Calculated properties

When trigonal Zn<sub>3</sub>SeS<sub>2</sub> (space group P3<sub>1</sub>) is calculated with r²SCAN+rVV10, the atomic volume is 20.4 Å^3/atom.
We ran r²SCAN on orthorhombic Zr<sub>3</sub>C (space group Fddd) and found that its atomic volume is 19.4 Å^3/atom.
When Cs2KLi2I5 (space group Pnma) is calculated with diffusion Monte Carlo on cohesion (with LDA's fixed nodes), the E<sub>coh</sub> (DMC) is 2.86 eV atom⁻¹.
When hexagonal Hg<sub>3</sub>AsSe<sub>4</sub>I (space group P6<sub>3</sub>mc) is calculated with r²SCAN+rVV10, the volumetric mass density is 7.16 g/cm^3, the formation energy ΔE<sub>cp</sub> relative to the most competing phases is -8 meV/atom and the cohesive energy E<sub>c</sub> is 2.20 eV atom⁻¹.
When monoclinic Ca<sub>3</sub>WInAs<sub>5</sub> (space group Cm) is calculated with r²SCAN, the magnetic moment per atom is 0.00 μ_B/atom.
When the (110) surface plane of tetragonal phosphorus(V) bromide (space group P4/nmm) is calculated with r²SCAN+rVV10, the surface energy γ is 0.18 J/m2.
When hexagonal Ba<sub>3</sub>RhSe<sub>5</sub> (space group P6<sub>3</sub>/mcm) is calculated with r²SCAN, the E<sub>form</sub> is -1.64 eV atom⁻¹.
We ran r²SCAN on trigonal Nb<sub>4</sub>Cr<sub>3</sub>Cu<sub>3</sub> (space group P-3m1) and found that its magnetic moment per atom is 0.00 μ_B/atom.